First-principles data

## rhombohedral O17 V11 [No. 166]
r²SCAN, with faces that a learned potential relaxed and DFT didn't results
formation energy of a 5 nm nanoparticle from MLIP-relaxed slabs (no DFT relaxation): -2.459 eV/atom